Within DFT (r2SCAN), Co2GaAl [P4/mmm] is found to have a ΔHf of -0.4 eV per atom.

As measured, SnBi2Te4 (R-3m) has a formation enthalpy of -170.5 kJ/mol (298 K, EMF). SnBi2Te4 [R-3m] was studied in r²SCAN+rVV10, where its ΔHf equals -0.3 eV per atom.

Within r²SCAN+rVV10, In2Sb2C4N2H16S7 [C2/c] is found to have a ΔHf of -0.3 eV per atom.

In3CrO6 [R-3] was studied in DFT (r2SCAN), where its ΔHf equals -2.0 eV per atom.

Within DFT (r2SCAN), Sc2C [P-3m1] is found to have a ΔHf of -0.6 eV per atom.

Within DFT (r2SCAN), Ta2Cu3O8 [P-1] is found to have a ΔHf of -2.0 eV per atom.

Within DFT (r2SCAN), ZnMnSb [P2_1/m] is found to have a ΔHf of -0.1 eV per atom.

V2Si [Pnma] was studied in DFT (PBEsol), where its ΔHf equals -0.5 eV per atom.

Within DFT (r2SCAN), TiHf2C2 [C2/m] is found to have a ΔHf of -0.9 eV per atom.

scheelite-type sodium lanthanum tungstate [I-4] was studied in hybrid DFT (HSE06), where its ΔHf equals -2.6 eV per atom.

Zn2Ge2As3P [C2] was studied in r²SCAN+rVV10, where its ΔHf equals -0.2 eV per atom.

Within r²SCANh, SnGaCuS4 [I-4] is found to have a ΔHf of -0.6 eV per atom.